{"compound": "hexagonal AlNbTi", "space_group": "P63/mmc", "method": "DFT-r2SCAN", "mean Bader charge (Ti) [e]": 0.93, "mean Bader charge (Nb) [e]": -0.11, "mean Bader charge (Al) [e]": -0.82}
{"compound": "cubic Ag3As", "space_group": "Pm-3m", "method": "DFT-r2SCAN", "mean Bader charge (Ag) [e]": 0.11, "mean Bader charge (As) [e]": -0.32}
{"compound": "Fr2KGa9", "space_group": "I-4m2", "method": "DFT-r2SCAN", "mean Bader charge (Fr) [e]": 0.66, "mean Bader charge (K) [e]": 0.77, "mean Bader charge (Ga) [e]": -0.23}
{"compound": "CuInTeS", "space_group": "Cc", "method": "r2SCAN+rVV10", "mean Bader charge (Cu) [e]": 0.38, "mean Bader charge (In) [e]": 1.04, "mean Bader charge (Te) [e]": -0.52, "mean Bader charge (S) [e]": -0.91}
{"compound": "CsPbPuCl6", "space_group": "C2", "method": "r2SCAN+U", "mean Bader charge (Cs) [e]": 0.91, "mean Bader charge (Pb) [e]": 1.35, "mean Bader charge (Pu) [e]": 2.07, "mean Bader charge (Cl) [e]": -0.72}
{"compound": "Ba3Si2P4", "space_group": "C2/c", "method": "r2SCAN+rVV10", "mean Bader charge (Ba) [e]": 1.35, "mean Bader charge (Si) [e]": 1.32, "mean Bader charge (P) [e]": -1.67}
{"compound": "orthorhombic BaO9TeW2", "space_group": "Pnma", "method": "DFT-r2SCAN", "mean Bader charge (Ba) [e]": 1.70, "mean Bader charge (W) [e]": 3.10, "mean Bader charge (Te) [e]": 2.45, "mean Bader charge (O) [e]": -1.15}
{"compound": "triclinic C10H5F3N4S", "space_group": "P-1", "method": "r2SCAN+rVV10", "mean Bader charge (C) [e]": 0.57, "mean Bader charge (H) [e]": 0.25, "mean Bader charge (N) [e]": -1.28, "mean Bader charge (S) [e]": 0.19, "mean Bader charge (F) [e]": -0.67}
{"compound": "tetragonal Ag2Au3", "space_group": "I4/mmm", "method": "DFT-r2SCAN", "mean Bader charge (Ag) [e]": 0.23, "mean Bader charge (Au) [e]": -0.15}
{"compound": "tetragonal Ca2Zn", "space_group": "I4/mcm", "method": "DFT-r2SCAN", "mean Bader charge (Ca) [e]": 1.16, "mean Bader charge (Zn) [e]": -2.33}
{"compound": "orthorhombic As2Rb8Se", "space_group": "Immm", "method": "r2SCAN+rVV10", "mean Bader charge (Rb) [e]": 0.69, "mean Bader charge (As) [e]": -2.00, "mean Bader charge (Se) [e]": -1.54}
{"compound": "monoclinic CuMnNiTe3", "space_group": "P21/m", "method": "r2SCAN+rVV10", "mean Bader charge (Cu) [e]": 0.06, "mean Bader charge (Ni) [e]": 0.09, "mean Bader charge (Mn) [e]": 0.88, "mean Bader charge (Te) [e]": -0.34}